- Hf3Ni4Ge4 [Immm], (011) surface: DFT-r2SCAN (remark: on (011), with the saddle 0.38 eV below the gas) dissociative adsorption barrier of gas-phase NH3 (r2SCAN) 0.00 eV
- Ca6Si2O [P21/c]: DFT-r2SCAN electronic contribution to the dielectric constant from r2SCAN 12.92
- KLa2Se3 [P-3m1]: r2SCAN+rVV10 density 5.04 g/cm^3, E_compound − E_competing phases 16 meV atom⁻¹, crystal binding energy relative to isolated atoms 5.05 eV atom⁻¹, electronic density of states at the Fermi level N(EF) 0.31 per eV per atom
- Cu2InAlTe4(100) slab [I-4]: r2SCAN+rVV10 surface energy 0.7 J/m2
- Hf5Ga3 [P63/mcm], interstitial O: DFT-r2SCAN single-atom oxygen binding energy in the host 5.71 eV, relaxation volume of one O interstitial -3.6 Å^3, change in total cell magnetisation on addition of one oxygen atom -1.39 Bohr magnetons
- η-Zr4Pd2O(110) slab: r2SCAN+rVV10 surface energy 2.1 J/m2
- MgBeSn2As4 [I-4]: r2SCAN+rVV10 minimum anti-site pair energy 0.05 eV
- TaRhP [Pnma], (110) surface: DFT-r2SCAN surface energy 1.8 J/m2
- HoZnIn [P6_3/mmc]: DFT-r2SCAN density 8.64 g/cm^3, E_compound − E_competing phases -13 meV atom⁻¹, electronic density of states at the Fermi level N(EF) 0.58 per eV per atom
- Li5ReN4(011) slab [Pmmn]: DFT-r2SCAN surface energy 0.8 J/m2
- AgCrSe2 [R3m]: r2SCAN+rVV10 density 6.33 g/cm^3, E_compound − E_competing phases 1 meV atom⁻¹, crystal binding energy relative to isolated atoms 3.65 eV atom⁻¹
- Y2AgZn16(01-12) slab [R3m]: DFT-r2SCAN surface energy 1.3 J/m2
- NbGe32Si31 [P-43m]: DFT-r2SCAN mean atomic volume 21 A^3/atom
- Cd2ZnTe2Se [Cmc2_1], cobalt in an interstitial position (Co_i): r2SCAN+rVV10 (remark: may include the filling of a band) single-atom cobalt binding energy in the host -2.79 eV
- Cd15RhO8Te8 [C2]: DFT-r2SCAN bulk modulus B 67 GPa
- NbFeP(112) slab [Pnma], non-spin-polarized: DFT-r2SCAN surface energy 2.4 J/m2
- Sr5Si2P [I4/mcm]: DFT-HSE06 calculated band gap Eg 0.0 eV
- Sc2HfO5 [Cmcm]: DFT-r2SCAN ΔEf -3.8 eV atom⁻¹
- BaTiTeO6 [P312]: DFT-r2SCAN G-modulus 41 GPa, Young's modulus E 108 GPa
- Cs2HfO3(311) slab [Cmcm]: r2SCAN+rVV10 surface energy 0.6 J/m2
- LiVO3 [P2_1/c]: r2SCAN+rVV10 ΔEf -2.6 eV atom⁻¹
- MgIn2GeN4(001) slab [I-42m]: DFT-r2SCAN (remark: may be polar) surface energy 2.4 J/m2
- Mn2ZnGa [P4/mmm], (001) surface: DFT-r2SCAN surface energy 1.6 J/m2
- Ta4MoFe [P4/mmm]: DFT-r2SCAN mean atomic volume 16 A^3/atom